Simulation summary

| Formula | System | Theory | Remark | Result |
|---|---|---|---|---|
| bare Ir(111) slab | reaction MoO2Cl2 → MoO2Cl* + Cl* at a full inhibitor layer of aniline (bound by aniline → aniline*; 1.3 per nm²), less one molecule per cell,, surface cell area 1.59 nm² | r2SCAN+rVV10 | an unconfirmed saddle | reacting Mo-Cl distance at the transition state 2.48 Å; reacting Mo-Ir distance at the transition state 2.61 Å; reacting Cl-Ir distance at the transition state 3.49 Å |
| bare Ru(0001) slab | reaction [C4H9S]* + CoCp2 → C5H5* + [C4H9S]Co(C5H5) (CoCp2 = bis(cyclopentadienyl)cobalt) at a full inhibitor layer of butanethiol (bound by BuSH → C4H9S* + ½ H2; 5.7 per nm²), less one molecule per cell,, surface cell area 1.57 nm², p = 10 Pa | transition-state theory on rev-vdW-DF2//r2SCAN+rVV10 | not checked against measurements; from a constrained structure, not a true saddle; the separated products may be too high; the true top may be higher; with estimated vibrations | log10 of the net rate per site in s⁻¹, ignoring competing reactions (150 °C) -18.7; log10 of the net rate per site in s⁻¹, ignoring competing reactions (250 °C) -15.3; log10 of the net rate per site in s⁻¹, ignoring competing reactions (350 °C) -12.9 |
| uncovered cubic TaN(100) in a distorted form | reaction Hf(NMe2)4 → C8H23HfN4* + H* (by C-H scission, on the surface's metal atoms; Hf(NMe2)4 = tetrakis(dimethylamido)hafnium), surface cell area 1.54 nm², p = 10 Pa | transition-state theory on optB88-vdW//r2SCAN+rVV10 | r2SCAN+rVV10 missed its lab check on sticking probabilities; a structure isn't fully relaxed; assumes that the H is carried off; includes a rearrangement of the surface; its electronic state is in doubt; the ideal slab's distortion is peculiar to this cell | log10 of the net rate per site in s⁻¹, ignoring competing reactions (150 °C) 3.1; log10 of the net rate per site in s⁻¹, ignoring competing reactions (250 °C) 4.0; log10 of the net rate per site in s⁻¹, ignoring competing reactions (350 °C) 4.0; log10 of the net rate per site in s⁻¹, ignoring competing reactions (450 °C) 4.0 |
| amorphous Al2O3 with a surface F density of 7.2 nm⁻² | tricarbonyl(trimethylenemethane)ruthenium adsorbed on a full inhibitor layer of aniline (bound by aniline → aniline*; 0.9 per nm²), surface cell area 1.11 nm², p = 10 Pa | transition-state theory on r2SCAN+rVV10 | not checked against measurements; one patch of a glass that a learned potential made; the slab has a lower form; with estimated vibrations | log10 of the equilibrium fractional coverage by the intact molecule, ignoring reactions (250 °C) -7.3 |
| methylated amorphous SiO2 (a model of SiOCH), with 2.8 Si-CH3 and 1.4 OH per nm², carrying the product of Mo(CO)6 → Mo(CO)5* + CO | H2 adsorbed, surface cell area 1.45 nm² | optB88-vdW//r2SCAN+rVV10 | not checked against measurements; one patch of a glass that a learned potential made; the slab may have a lower form | molecular adsorption energy (negative if bound) -0.15 eV |
| m-HfO2(-111) with surface hydroxyls present as bridging OH (2.3 nm⁻²) and terminal OH (2.3 nm⁻²) | reaction Hf(NEtMe)4 → Hf(NEtMe)3* + NEtMe* (with further changes of bonds; Hf(NEtMe)4 = tetrakis(ethylmethylamido)hafnium), surface cell area 1.31 nm² | HSE06-D3(BJ)//r2SCAN+rVV10 | r2SCAN+rVV10 missed its lab check on barriers; crowded by its periodic images | activation barrier (from the adsorbed state) 0.73 eV; transition-state energy (relative to the separated reactants) -1.89 eV |
| pristine TiN(100) | reaction C12H28NSi* → CH3* + C11H25NSi* at a full inhibitor layer of (dimethylamino)dimethyl(octyl)silane (bound by SiMe2(nOct)(NMe2) → SiC12H28N* + ½ H2; 1.1 per nm²), surface cell area 1.78 nm² | r2SCAN+rVV10 | this method missed its lab check on layers' densities and losses; a higher saddle may lie on the way; the saddle may be that of another motion | activation barrier 1.92 eV |
| (110) face of silicon in which every outermost atom carries one hydrogen atom | reaction Si3H8 → SiH2(SiH3)* + SiH3* (opening one of the surface's Si-Si bonds), surface cell area 1.25 nm², p = 10 Pa | transition-state theory on rev-vdW-DF2//r2SCAN+rVV10 | this method missed its lab check on sticking probabilities; with estimated vibrations | log10 of the rate constant of the reaction from the adsorbed state in s⁻¹ (250 °C) -15.7 |
| disordered RuO2 layer on Ru(0001), with 3.8 OH per nm² (a model of ruthenium's native oxide) | reaction AlMe2(OiPr) → AlMe(OiPr)* + Me* (AlMe2(OiPr) = isopropoxodimethylaluminium), 1.57 nm² cell, gas at 10 Pa | transition-state theory on r2SCAN+rVV10 | this method missed its lab check on sticking probabilities; a higher saddle may lie on the way; a lower, reacted state exists; a structure isn't fully relaxed; one patch of a glass that a learned potential made; the reference surface relaxed to a lower form | log10 of the reverse rate constant in s⁻¹ (250 °C) 7.8 |
| bare Cu(111) slab | reaction AlCl3 → AlCl2* + Cl* at a full inhibitor layer of aniline (bound by aniline → C6H6N* + ½ H2; 5.4 per nm²), less one molecule per cell,, surface cell area 1.48 nm², p = 10 Pa | transition-state theory on rev-vdW-DF2//r2SCAN+rVV10 | not checked against measurements; from a constrained structure, not a true saddle; the product can fall back, so it assumes a further step that takes 1 s; the top may be a constrained point on the way into the layer; with estimated vibrations | log10 of the net rate per site in s⁻¹, ignoring competing reactions (150 °C) -10.2; log10 of the net rate per site in s⁻¹, ignoring competing reactions (250 °C) -10.5; log10 of the net rate per site in s⁻¹, ignoring competing reactions (350 °C) -10.7 |
| NH2/NH-terminated amorphous Si3N4 (4.3 NH2/nm², 4.3 NH/nm²) | reaction N-H* + Mn(iPr-amd)2 → N-Mn(iPr-amd)* + HiPr-amd (Mn(iPr-amd)2 = bis(N,N'-diisopropylacetamidinato)manganese), surface cell area 2.33 nm² | HSE06-D3(BJ)//r2SCAN+rVV10 | r2SCAN+rVV10 missed its lab check on barriers; a higher saddle may lie on the way; its edge-sharing tetrahedra may be unusually reactive; one patch of a glass that a learned potential made; the adsorbed molecule has a nearly broken bond; the slab has a lower form | activation barrier (from the adsorbed state) 0.22 eV |
| bare W(110) slab | HfCl4 adsorbed on a full inhibitor layer of butylsilane (bound by SiH3(nBu) → SiC4H11* + ½ H2; 4.7 per nm²), less one molecule per cell,, surface cell area 1.48 nm², p = 10 Pa | transition-state theory on r2SCAN+rVV10 | not checked against measurements; the reference layer relaxed to a lower form; with estimated vibrations | log10 of the equilibrium fractional coverage by the intact molecule, ignoring reactions (250 °C) -7.2 |
| bare Mo(110) slab | reaction Mo(CO)6 → Mo(CO)5* + CO* at a full inhibitor layer of 3-hexyne (bound by hexyne → C6H9* + ½ H2; 3.3 per nm²), surface cell area 1.54 nm², p = 10 Pa | transition-state theory on optB88-vdW//r2SCAN+rVV10 | not checked against measurements; an unconfirmed saddle; with estimated vibrations | Arrhenius activation energy of the reaction from the adsorbed state (250 °C) 1.89 eV; log10 of the rate constant of the reaction from the adsorbed state in s⁻¹ (250 °C) -9.3; log10 of the reverse rate constant in s⁻¹ (250 °C) -9.8; log10 of the reaction probability per collision (250 °C) -21.1 |